DFT results

When the reaction RuCp2(g) + 10 HCOOH(g) → Ru(s) + 20 CO(g) + 15 H2(g) is calculated with RPBE//rev-vdW-DF2 (remark: this method missed its lab check, putting depositions too far uphill), the Δ_rG at 200 °C, p_i = 1 bar for every gas is -0.01 eV.
When the reaction 5 NiAl(s) + Ni(PF3)4(g) → 4 AlF3(s) + 3 Ni2P(s) + AlP(s) is calculated with r2SCAN+rVV10//rev-vdW-DF2 (remark: this method missed its lab check, putting depositions too far uphill), the Δ_rG at 200 °C, p_i = 1 bar for every gas is -18.78 eV, the Δ_rG at 300 °C, p_i = 1 bar for every gas is -18.45 eV and the Δ_rG at 400 °C, p_i = 1 bar for every gas is -18.12 eV.
When the net reaction Mo(PF3)6(gas) + 9 CH3OH(gas) → Mo(solid) + 9 CO(gas) + 6 PH3(gas) + 18 HF(gas) is calculated with optB88-vdW//rev-vdW-DF2 (remark: this method missed its lab check, putting depositions too far uphill), the Δ_rG at 400 °C, p_i = 1 bar for every gas is -0.06 eV.